First-principles data

Formula, Symmetry, System, Theory, Remark, Result, measured
tetragonal Sc-Mn-Cu compound Sc5MnCu4, No. 123, "(110)-oriented surface, 6.7 Å thick film", r2SCAN meta-GGA, doubtful, net spin moment 0.4 Bohr magnetons per atom, -
monoclinic CdSiPAs, No. 9, "(010)-oriented surface, 4.1 Å thick film", HSE06 hybrid DFT, -, computed direct band gap 1.800 eV, -
SrMnRhGe2 (strontium manganese rhodium germanide), -, "(100) surface slab, approximately 8 Å thick, with Cu on the outermost Mn sites", HSE06 hybrid DFT, -, net spin moment 0.3 Bohr magnetons per atom, -
tetragonal TiIrO4 (titanium iridium oxide), No. 109, -, r2SCAN meta-GGA, -, C44 102.4 GPa; Hill-averaged Poisson ratio 0.344; longitudinal sound velocity vl (polycrystalline) 6.974 km s⁻¹; shear sound speed (polycrystalline) 3.398 km s⁻¹; Debye characteristic temperature from elastic data 517.4 K, -
trigonal Pt5Se9Te, No. 156, "point defect V_{Se}[0] (site 6 of 9), 60-atom host supercell, chemical potentials taken from the elemental phases", r2SCAN meta-GGA, doubtful: it includes the strain energy of another functional's geometry, E_f 1.8 eV, -
cubic BaSrZrTaO6, No. 216, -, SG4, -, density of states N(E) averaged over approximately EF ± 0.4 eV 0.187 states/eV per atom; arithmetic mean of the Voigt and Reuss shear moduli 87.89 GPa; Young's modulus (Voigt–Reuss–Hill average) 226.4 GPa; maximum phonon frequency at Γ (simulation cell) 792.7 1/cm; Hill-averaged Poisson ratio 0.288; longitudinal sound velocity vl (polycrystalline) 6.432 km s⁻¹, -
CoPt5, Amm2, "neutral Pt vacancy (site 1 of 5), 36-atom cell", r2SCAN meta-GGA, -, density of states N(E) averaged over approximately EF ± 0.4 eV 1.010 states/eV per atom; spin polarization near the Fermi level -19.20 %; net spin magnetization integrated over the cell 21.7 μB; largest single-site spin moment (m_max) 2.361 μB, -
TaNi9Sb2, P4/mmm, "neutral Ni vacancy (site 1 of 4), 48-atom cell, from the pure elements", DFT (PBEsol), -, E_f 2.2 eV, -
monoclinic Sr-Cu compound SrCu3, No. 12, "point defect N_{i}[0], 36-atom supercell", r²SCAN+SOC, -, density of states N(E) averaged over approximately EF ± 0.4 eV 0.409 states/eV per atom, -
tetragonal Zr2WGe2 (zirconium tungsten germanide), No. 127, "(100)-oriented surface, 13.6 Å thick film", PET-OMAD-S (machine-learned potential), -, surface energy γ 2.3 J/m^2, -
trigonal Ge2As2Te5, No. 164, "point defect Cd_{Ge}, 25% Cd doping", HSE06 hybrid DFT, -, computed widest band gap in the vicinity of the Fermi level 0.536 eV; computed occupied-unoccupied gap 0.536 eV, -
trigonal HfTi2SnS8 (hafnium titanium tin sulfide), No. 156, "point defect O_{i}[0], 36-atom supercell", rVV10, -, maximum host-atom displacement 0.414 Å, -
monoclinic GdY3Sc4O12 (gadolinium yttrium scandium oxide), No. 6, -, r2SCAN meta-GGA, -, net spin moment 0.3 Bohr magnetons per atom, -
cubic Cu3N, -, "point defect Na_{Cu}, 1-in-24 replacement", r2SCAN meta-GGA, -, "doped-site bond distance d_avg, averaged over the 2 nearest neighbours 2.108 Å; volumetric strain based on volume per atom 2.126 %", -
hexagonal Mg-Ni-In compound Mg2Ni3In, No. 194, -, MACE-MPA-0 (machine-learned potential), without LO-TO splitting, highest Γ-point phonon frequency 271 1/cm, -
orthorhombic K2Ag2TiS4 (potassium silver titanium sulfide), No. 21, "point defect O_{i}[0], 36-atom host supercell, chemical potentials taken from the elemental phases", HSE06 hybrid DFT, doubtful: it includes the strain energy of another functional's geometry, E_f -0.6 eV, -
tetragonal Mg-Sc-Ru-Al compound MgSc2Ru4Al, No. 123, "point defect Si_{Al}, 1-in-4 replacement", r2SCAN meta-GGA, -, "lattice parameter a 4.397 Å; unit cell dimension c 6.246 Å; doped-site bond distance d_avg, averaged over the 8 nearest neighbours 2.594 Å; volumetric strain based on volume per atom -0.484 %", -
Na2Ti6O13, C2/m, "neutral O vacancy (site 1 of 7), 42-atom cell", HSE06 hybrid DFT, -, computed widest band gap in the vicinity of the Fermi level 3.130 eV; computed occupied-unoccupied gap 1.281 eV; net spin magnetization integrated over the cell 2 μB; largest single-site spin moment (m_max) 0.639 μB, undoped Na2Ti6O13 (C2/m): band gap = 3.5 eV (powder)
monoclinic Rb4Hg2O (rubidium mercury oxide), No. 12, "(110)-oriented surface, 12.4 Å thick film", vdW-DF3-opt2, -, E_vac − EF 2.2 eV, -
tetragonal La-Pd-Cu-Al compound La2Pd3CuAl4, No. 115, "point defect Ni_{Pd} (4-fold site), 1-in-12 replacement", r2SCAN meta-GGA, -, ΔE_sub 0.9 eV, -
tetragonal Sn5As4P, No. 139, "(110)-oriented surface, 11.3 Å thick film", DFT-LDA, doubtful: it includes the strain energy of another functional's geometry, surface energy γ 0.5 J/m^2, -
Mn2FeGe, F-43m, "(110) surface, 8.0 Å film", HISS, -, computed energy gap 0.0 eV, -
D03 Fe3Ge, -, "point defect In_{Fe} (next to 4 Fe and 4 Ge), 8.33% In doping", r2SCAN meta-GGA, -, density of states N(E) averaged over approximately EF ± 0.4 eV 0.638 states/eV per atom; spin polarization near the Fermi level -41.01 %; net spin magnetization integrated over the cell 25.89 μB; largest single-site spin moment (m_max) 2.687 μB, -
zinc-blende CdS, F-43m, "V substituting for Cd, 1 in 16", HSE06 hybrid DFT, "doubtful: the moment doesn't fit the electron count, so bands are partly filled on this k-mesh", computed widest band gap in the vicinity of the Fermi level 1.873 eV; computed occupied-unoccupied gap 0.000 eV; net spin magnetization integrated over the cell 2.75 μB; largest single-site spin moment (m_max) 2.404 μB, "undoped CdS (sphalerite, F-43m): band gap = 2.42 eV (298 K)"